DFT results

Calculations on a (010)-oriented orthorhombic MgLa2Co2 surface (Immm, #71) (5.7 Å thick) with MACE-MPA-0 (machine-learned potential) yield an E_surf of 0.78 J/m2. Calculations on a (10-10)-oriented hexagonal Ta2RuAl3 surface (P63/mmc, #194) (13.3 Å thick) with HSE06 yield a mean density of states in a window of roughly ±0.2 eV centred on E_F of 0.463 states/eV per atom. Calculations on a (100)-oriented orthorhombic ScAu3 surface (Pmmn, #59) (9.6 Å thick) with HSE03 yield a mean density of states in a window of roughly ±0.2 eV centred on E_F of 0.392 states/eV per atom. Calculations on the (11-20) surface of V2Mn3CoSi2 (R3m) (7.9 Å film) with r²SCAN (remark: doubtful) yield a workfunction of 4.79 eV. Calculations on tetragonal MgSnSb2 (I-42d, #122) with SCAN yield an average electron effective mass of 0.05 mₑ. With r2SCAN+D4, we obtain for orthorhombic ordered Mg0.75Zn0.25O (Imm2, #44) a calculated largest E_g near the Fermi energy of 2.802 eV and a calculated energy gap between occupied and unoccupied states of 2.802 eV. Calculations on a (010)-oriented monoclinic Ga3P2As surface (Cc, #9) (17.5 Å thick) with LDA (remark: doubtful: it includes the strain energy of another functional's geometry) yield an E_surf of 0.90 J/m2. Calculations on a (110)-oriented monoclinic Au3CuIn surface (P21/c, #14) (8.7 Å thick) with vdW-DF3-opt2 (remark: doubtful: it includes the strain energy of another functional's geometry) yield an E_surf of 1.04 J/m2.